Relaxed structures from a DFT study of N on O's site next to a vacancy of O in Y2O3 (Ia-3)

They can include metastable forms, forms that only their symmetry keeps from distorting, and reference structures, such as a clean host or a free molecule. Many lattices were held, and may come from another functional. Learned potentials proposed many of the starting structures, and made any amorphous part.

A supercell with the defect (1 N, 94 O and 64 Y atoms, charge +2, net moment 1 μB), relaxed in HSE06:
159
Lattice="0 -10.6089 -10.6089 -10.6089 10.6089 0 10.6089 0 -10.6089" pbc="T T T"
O 6.796 -6.676 -20.176
O 9.56 -9.101 -19.84
O 1.383 -1.044 -19.732
Y 7.605 -5.319 -18.559
Y -2.308 -0.004 -18.575
Y 5.272 -2.643 -18.18
Y -0.009 2.638 -18.198
O 9.237 -6.321 -17.432
O 3.907 -4.267 -17.393
O 1.374 1.044 -17.402
O 6.358 -6.784 -17.309
O 1.017 -3.829 -17.28
O -1.043 -1.497 -17.283
O 6.795 -3.927 -16.967
O -1.492 1.389 -16.963
O 3.789 -1.386 -16.942
Y 5.298 -10.6 -15.913
Y 7.951 -7.599 -15.91
Y 5.307 -5.311 -15.909
Y 2.667 -3.032 -15.928
Y -2.68 -2.291 -15.911
Y -0.019 0.036 -15.936
Y 5.3 -0.015 -15.908
Y 2.645 2.307 -15.919
O 3.811 -6.684 -14.87
O 9.122 -3.926 -14.864
O -3.811 1.39 -14.874
O 1.495 -1.376 -14.829
O -1.516 -3.934 -14.673
O 1.373 -4.285 -14.452
O 4.254 -3.819 -14.53
O -4.258 -1.478 -14.527
O 6.341 -1.494 -14.523
O -1.39 -1.021 -14.466
O 1.049 1.485 -14.533
O -1.044 3.808 -14.539
O 3.923 -9.563 -14.427
O 6.685 -6.345 -14.431
O 3.902 1.028 -14.402
Y 0.037 -2.607 -13.807
Y 5.303 -7.953 -13.617
Y 3.005 -5.303 -13.258
Y -3.002 0.022 -13.263
Y 2.336 0.042 -13.271
Y 7.607 -0.002 -13.256
Y -2.305 5.306 -13.257
Y 0.012 -7.96 -12.923
Y 5.303 -2.661 -12.907
Y -5.297 -2.636 -12.918
Y -0.01 2.653 -12.915
O 1.376 -6.33 -12.076
O 6.687 -4.259 -12.095
O -3.758 -4.199 -12.05
O -6.683 -1.053 -12.108
O 3.855 -1.074 -12.079
O -1.387 1.05 -12.092
O 1.387 4.236 -12.095
O 4.259 -6.801 -11.992
O -4.265 1.5 -11.993
O 6.344 1.494 -11.984
O 4.27 3.813 -11.983
O -1.043 6.792 -11.984
N 0.73 -1.885 -11.839
O 1.492 -9.218 -11.661
O -1.475 -6.572 -11.662
O 6.775 -1.378 -11.651
O 1.484 1.321 -11.652
O -1.489 3.922 -11.655
O 3.834 -3.947 -11.642
O -3.836 -1.35 -11.642
Y 0.006 -10.605 -10.609
Y 2.697 -7.632 -10.618
Y 2.69 -2.379 -10.562
Y -7.951 -2.307 -10.607
Y -5.327 0.026 -10.614
Y -0.051 0.022 -10.577
Y 5.295 -0.005 -10.602
Y -2.666 2.312 -10.607
Y 7.951 2.311 -10.603
Y 2.644 2.987 -10.603
Y -5.288 5.293 -10.604
Y -0.004 5.301 -10.61
Y 5.292 5.279 -10.602
Y -2.653 7.609 -10.607
Y 0.105 -5.437 -10.48
Y -2.833 -2.898 -10.446
O -6.801 1.377 -9.556
O 3.81 1.375 -9.562
O -3.813 3.92 -9.553
O 1.498 6.68 -9.563
O -1.49 9.236 -9.565
O 1.502 -3.984 -9.512
O -1.53 -1.368 -9.519
O -1.397 -4.232 -9.298
O 1.063 -6.833 -9.211
O -4.311 -3.803 -9.194
O -6.342 -1.487 -9.222
O 4.273 -1.494 -9.211
O -1.062 1.491 -9.219
O 1.048 3.802 -9.225
O -4.259 6.79 -9.217
O 1.368 -1.079 -9.133
O -3.936 1.041 -9.117
O 6.688 1.049 -9.13
O -6.681 4.249 -9.113
O 3.926 4.262 -9.129
O -1.379 6.348 -9.118
Y -0.001 -2.654 -8.307
Y -5.304 2.646 -8.294
Y 5.3 2.644 -8.304
Y -0.003 7.955 -8.308
Y -7.615 -0.004 -7.955
Y 2.994 -0.007 -7.954
Y -2.997 5.303 -7.957
Y 2.293 5.298 -7.961
Y 2.342 -5.319 -7.904
Y -2.327 0.01 -7.928
Y 0 2.643 -7.609
Y -5.294 7.96 -7.599
O -3.941 -1.047 -6.78
O 1.376 1.037 -6.799
O -1.388 4.249 -6.788
O -6.675 6.351 -6.782
O -3.914 9.559 -6.782
O 1.046 -3.814 -6.679
O -1.051 -1.505 -6.682
O -6.355 1.483 -6.671
O 4.258 1.488 -6.691
O -4.268 3.808 -6.682
O 3.818 -1.381 -6.345
O -1.492 1.37 -6.345
O -9.122 3.917 -6.341
O 1.472 3.921 -6.337
O -3.797 6.671 -6.317
Y -2.653 -2.312 -5.291
Y 0.002 -0.013 -5.301
Y 2.653 2.299 -5.304
Y -2.673 2.952 -5.341
Y -10.606 5.313 -5.291
Y -5.329 5.296 -5.319
Y -0.001 5.258 -5.313
Y -7.957 7.619 -5.291
O 1.489 -1.379 -4.256
O -3.839 1.367 -4.257
O -6.806 3.915 -4.254
O 1.041 1.496 -3.924
O -1.09 3.778 -3.939
O -6.332 6.787 -3.916
O -1.384 -1.042 -3.805
O -3.969 4.217 -3.819
O -9.222 6.351 -3.805
Y -0.001 -2.651 -2.989
Y -5.336 2.62 -2.992
Y 2.305 -0.003 -2.655
Y -2.43 5.157 -2.728
Y -7.609 5.303 -2.649
O -1.384 1.089 -1.489
O -9.561 9.124 -1.374
O -6.743 6.681 -1.046
